- LaYMg in I4mm: r2SCAN interband ε2 (3 eV) 8.8, interband ε2 (5 eV) 3.4